Simulation summary

Al4P3Bi (space group I-42m), with the lattice vectors of Ga4P3Bi / r2SCAN meta-GGA / mean distance to the nearest neighbour: 2.411 Å / mean distance from the Al site to its 4 nearest neighbours: 2.456 Å
Nb2TaSi2 (space group P4/mbm), biaxially strained by +1.6% in the (110) plane, cell otherwise fixed / r2SCAN meta-GGA / mean distance to the nearest neighbour: 2.555 Å / shortest distance from Si to its first shell of neighbours: 2.431 Å / longest distance from Si to its first shell of neighbours: 2.719 Å